Calculated properties

PBEsol run on ZrSnTe4 (P-4m2) finished: energy of formation = -0.3 eV per atom
r2SCAN run on As6 Ga1 In5 (Cm, No. 8) finished: shortest distance from In to its first shell of neighbours = 2.616 Å, longest distance from In to its first shell of neighbours = 2.682 Å